DFT results

## WMoIrCu in Pmm2, at 5 GPa
DFT-r2SCAN results
lattice parameter a: 2.714 Å
length of lattice vector b: 4.351 Å
c: 4.781 Å
D$_{calc}$: 15.75 g cm⁻³
mean nearest-neighbour distance: 2.677 Å
distance from iridium to the closest atom in its first coordination shell: 2.663 Å